At the GGA-PBEsol level, PbSnS₂ (110) (P4/mmm) (8.7 Å thick) shows a mean distance to the nearest neighbour of 2.801 Å, a distance between the film's outermost nuclei of 5.690 Å and a shortest distance between two atoms of 2.752 Å.

According to SevenNet-0 (machine-learned potential), orthorhombic palladium monosilicide (100) (8.3 Å thick) has a surface energy of 1.1 J/m2.

According to MACE-MPA-0 (machine-learned potential), Mo3MnAl2 (P4mm) (remark: without LO-TO splitting) has a top optical phonon of 313 cm-1.

At the LDA level, zinc-blende indium monophosphide (F4̄3m) shows a calculated band gap of 0.2 eV. In the lab, it shows a band gap of 1.35 eV (cubic (-43m)).

At the GGA-PBE level, Pb₃Ge₈Si₃ (Cm) shows a volume of 26 Å³/atom.

At the GGA-PBEsol level, a (111) film of Ta (about 13 Å thick, with Ti for the outermost Ta) shows a work function of 3.4 eV.

According to PBE+D3(BJ), a two-dimensional crystal of Sn₅MgO₆ (Pmm2) (2-layer stack) has a cleavage energy of 0.5 J/m2.

At the GGA-PBEsol level, GaY₃O₆ (R3) shows a mean electron mass of 0.44 m_e.

At the GGA-PBEsol level, a (10-10) film of PdCrSb2 (about 7 Å thick, with P for the outermost Sb) shows a density of states within about 0.2 eV of the Fermi level of 0.585 states/eV per atom, a spin polarisation near the Fermi level of 19.25 % and a largest spin moment on one atom of 2.528 μB.

According to HSE06@PBE, Na₃PN₂O₆ (010) (Imm2) (10.5 Å thick) has an ionization energy of 6.5 eV.

According to GGA-PBE, AlScYN₃ (P3m1) has a lattice constant a of 3.209 Å and a lattice constant c of 7.772 Å.

At the HSE level, cubic gallium(III) antimonide (110) (13.0 Å thick) shows an ionization energy of 4.9 eV. Experiment gives the (110) surface of GaSb (F-43m) an ionisation energy of 4.76 eV (single crystal, (110) face, photoelectric threshold).